Q: What does r2SCAN+rVV10 shifted to the HSE06 gap give for MnTe (manganese monotelluride) in #11?
A: The computed offset of the absorption onset above the band gap is 0.56 eV, the direct absorption onset at α = 10 μm⁻¹ is 2.29 eV, the direct absorption coefficient at 589 nm is 4.5 per μm and the ideal PCE at 0.5 μm absorber thickness (direct transitions only) is 19.8 %.

Task: estimate the r²SCAN result for Y<sub>3</sub>NCl<sub>6</sub> in #2.
Answer: V<sub>zz</sub> at the N nucleus 0.65 ×10²¹ V/m², nitrogen electric field gradient (EFG) asymmetry parameter 0.93, magnitude of e²qQ/h at the N site 0.321 MHz and highest zero-field quadrupole resonance frequency of the N nuclei 0.315 MHz

Task: estimate the r²SCAN result for SrYRh<sub>4</sub> in #216.
Answer: spectral position of the reflectivity minimum 470 nm and R at the reflectance dip 50 %

Q: What does r2SCAN+rVV10 give for Ca<sub>2</sub>ZnBi<sub>2</sub> in #14?
A: The hull distance is 17 meV per atom, the atomisation energy per atom is 3.02 eV atom⁻¹, the crystal density is 6.39 g/cc and the ΔE<sub>f</sub> with SOC is -0.756 eV atom⁻¹.

Task: estimate the r²SCAN result for Mg<sub>2</sub>Rh<sub>4</sub>Zn<sub>2</sub>B in #139.
Answer: bare Drude plasma energy 4.45 eV, first (lowest) plasmon energy 16.27 eV, plasmonic figure of merit −ε′/ε″ at 633 nm 0.42, solar energy absorption of an opaque layer 39 %, visible light transmission (VLT) through a 10 nm film 38 % and width of the hyperbolic region 0.00 eV

Q: What does r²SCAN give for TaAl in Cmmm?
A: The V/N is 17 Å³/atom.

Task: estimate the r²SCAN result for Ti<sub>2</sub>CoIr<sub>2</sub>AgAl<sub>2</sub> in #115.
Answer: d<sub>NN</sub>(Ti–Co) 2.61 Å, d<sub>NN</sub>(Ti–Ir) 2.61 Å, d<sub>NN</sub>(Co–Al) 2.62 Å, d<sub>NN</sub>(Ir–Al) 2.62 Å and d<sub>NN</sub>(Ag–Al) 2.69 Å

Q: What does r2SCAN + spin-orbit coupling give for CsKLiCl<sub>3</sub> in #63?
A: The r²SCAN energy gap with spin-orbit interaction is 5.86 eV.

Task: estimate the r²SCAN result for MgNiPdGa in #216.
Answer: V/N 14 Å³/atom

Q: What does r²SCAN give for Ta3AlB4 in Pmmm?
A: The V<sub>zz</sub> at the Al nucleus is -0.30 ×10²¹ V/m², the aluminum electric field gradient (EFG) asymmetry parameter is 0.81, the magnitude of e²qQ/h at the Al site is 1.08 MHz and the highest zero-field quadrupole resonance frequency of the Al nuclei is 0.294 MHz.

Q: What does r²SCAN give for Co<sub>5</sub>CuGa<sub>6</sub> in #10?
A: The average Bader charge of Co is -0.31 e, the average Bader charge of Cu is -0.19 e and the average Bader charge of Ga is 0.29 e.

Q: What does r²SCAN give for CsK(BH4)2 in R-3m?
A: The basal-plane hole effective mass is 4.8 mₑ and the c-axis hole effective mass is 4.2 mₑ.